monolayer GeS in the SnS structure, at +4% strain along the armchair axis with the other axis held, in a form with the polar displacement turned along the zigzag axis, on the polar form's lattice by r2SCAN (remark: not checked against measurements) -> relative energy E_rel with the polar configuration as reference 1174.24 meV per 4-atom cell